Computed values

the InAs/In₀.₃₇₅Al₀.₆₂₅As₀.₁₂₅Sb₀.₈₇₅ heterojunction, (001) orientation, at the in-plane lattice constant of In₀.₈₇₅Al₀.₁₂₅As was studied in HSE06 with spin–orbit coupling, where its electron barrier from the first layer into the second equals 1.32 eV, its hole barrier from the first layer into the second equals -0.442 eV, its computed first layer's gap equals 0.308 eV and its computed second layer's gap equals 1.18 eV. Within r2SCAN+rVV10, Pm-3m FeCo(110) on C2/m Y₂Si₂O₇(110) (remark: this method failed a lab check: work of separation) is found to have a work of separation of 1.13 J/m². Within r2SCAN+rVV10, Fm-3m Cu(100) on Fm-3m CaO(100) (remark: this method failed a lab check: work of separation) is found to have a work of separation of 0.797 J/m². Within r2SCAN+rVV10 with HSE06 band edges, F-43m BN(110) grown on I4/mmm Bi₂O₂Se(112) is found to have a valence offset (film less substrate) of -1.96 eV and a conduction offset (film less substrate) of 2.88 eV. Within r2SCAN+rVV10 with HSE06 band edges, a BiOI/MoO₃ van der Waals heterostructure (remark: unreliable, as it has next to no gap; this method failed a lab check: barrier for holes) is found to have a hole barrier from the lower sheet into the upper of -2.28 eV. Within r2SCAN+rVV10, Fm-3m Pt(111) on P6₃/mmc Ti₃Al(0001), fit 2 is found to have a work of separation of 5.94 J/m², a shortest distance across of 2.40 Å and a contact potential of 1.52 eV. amorphous Al0.8Hf0.2O1.6 on 4H-SiC was studied in dielectric-dependent PBE0 (remark: a learned potential made the glass), where its computed insulator gap equals 7.08 eV. P63/mmc Al5C3N(0001) on P-4m2 AlInP2(112) [zincblende (110)] was studied in r2SCAN+rVV10 with HSE06 band edges, where its valence offset (film less substrate) equals 0.306 eV and its conduction offset (film less substrate) equals 0.420 eV. Within HSE06 with spin–orbit coupling, the In₀.₃₁₂₅Ga₀.₆₈₇₅As₀.₁₂₅Sb₀.₈₇₅/AlAs₁₋ₓSbₓ (x = 0.75) heterojunction, (001) orientation, at the in-plane lattice constant of GaSb is found to have an electron barrier from the first layer into the second of 0.519 eV, a hole barrier from the first layer into the second of 0.528 eV, a computed first layer's gap of 0.333 eV and a computed second layer's gap of 1.38 eV. Within r2SCAN+rVV10, R-3m Bi₂Te₂S(0001) on P4₂/nmc HfO₂(101) is found to have a work of separation of 0.321 J/m², a shortest distance across of 3.23 Å and an interface dipole of -0.210 eV. TiTaWGeC₂ (P6₃mc, hexagonal) was studied in r2SCAN, where its density equals 11.28 g/cm³, its energy above competing phases equals 114 meV/atom, its cohesive energy equals 7.11 eV/atom and its states at Fermi level equals 0.54 per eV per atom. Within r2SCAN, ZrCoSi (zirconium cobalt silicide) (Pnma, orthorhombic) (remark: the magnetic order is undecided) is found to have a largest atomic moment of 0.84 μB, a magnetisation of 0.21 T, a size of the spin polarisation at Fermi level of 15 % and a lead of parallel spins over the best other order of 1 meV per magnetic atom. When Ir on Ge is measured, the Schottky barrier for electrons is 0.42 eV (300 K, n-type). the interface between Ir and Ge(110) was studied in r2SCAN with HSE06 band edges (remark: this method failed a lab check: a barrier's change between two nitrides or other such compounds on Si or Ge), where its electron barrier equals 0.446 eV and its hole barrier equals 0.207 eV. Hg0.6875Cd0.3125Te/Hg0.3125Zn0.5625Cd0.125Te on CdTe(001) was studied in HSE06 with spin–orbit coupling, where its electron barrier from the first layer into the second equals 0.596 eV, its hole barrier from the first layer into the second equals 0.0657 eV, its computed first layer's gap equals 0.105 eV and its computed second layer's gap equals 0.767 eV. Within r2SCAN+rVV10, Pnma CaZrO₃(100) on Pm-3m PbTiO₃(110), fit 2 is found to have a work of separation of 2.76 J/m², a shortest distance across of 1.91 Å and an interface dipole of 0.388 eV. Within r2SCAN+rVV10, Fm-3m KF(100) on I-42d ZnCN₂(110) is found to have a work of separation of 0.328 J/m², a shortest distance across of 1.97 Å and an interface dipole of -0.893 eV. Fm-3m BaF2(111) on R-3m RbSmSe2(0001) was studied in r2SCAN+rVV10, where its work of separation equals 0.246 J/m², its shortest distance across equals 2.93 Å and its interface dipole equals 0.970 eV. Within r2SCAN+rVV10 with HSE06 band edges, Fm-3m LiF(100) grown on Fm-3m SrSe(100) is found to have a valence offset (film less substrate) of -5.04 eV and a conduction offset (film less substrate) of 3.87 eV. P6₃/mmc BN(0001) on P-6m2 GaSe(0001), fit 2 was studied in r2SCAN+rVV10, where its work of separation equals 0.290 J/m², its shortest distance across equals 3.44 Å and its interface dipole equals -0.217 eV. Fm-3m Al(111) on Pmc2₁ AlGaN₂(110) [wurtzite (10-10)], fit 2 was studied in r2SCAN+rVV10, where its shortest distance across equals 1.92 Å and its interface dipole equals 0.0646 eV. the TiS₂/MoS₂ monolayer junction was studied in r2SCAN+rVV10 with HSE06 band edges (remark: this method failed a lab check: a barrier's change between two contacts, against spectra), where its electron barrier equals 1.59 eV and its hole barrier equals 0.487 eV. Fm-3m ScSb(100) on Fm-3m SrS(100), fit 2 was studied in r2SCAN+rVV10 (remark: this method failed a lab check: work of separation), where its work of separation equals 0.432 J/m². a film of Pt₃Pd on a-ZrO₂ was studied in r2SCAN with HSE06 band edges (remark: a learned potential made the glass; doubtful), where its hole barrier equals 2.81 eV. Within HSE06 with spin–orbit coupling, the In₀.₃₁₂₅Ga₀.₆₈₇₅As₀.₅₆₂₅P₀.₄₃₇₅/InₓGa₁₋ₓAs (x = 0.125) heterojunction, (001) orientation, at the in-plane lattice constant of In₀.₁₂₅Al₀.₈₇₅As is found to have an electron barrier from the first layer into the second of -0.124 eV, a hole barrier from the first layer into the second of -0.163 eV, a computed first layer's gap of 1.31 eV and a computed second layer's gap of 1.02 eV.